Simulation summary

1. monoclinic Sr₄Cu₂O₇ (No. 12): DFT (r2SCAN) ρ 4.64 g/cm^3, decomposition energy (negative if stable) 141 meV/atom, cohesive energy 4.74 eV/atom